crystal, space group, theory, hole mass (harmonic mean over directions) [m_e]
ZrPtS₄, P2/m, vdW-DF-C09, 0.503
Cd₄CCl₄, I4/mmm, GGA-PBE, 1.435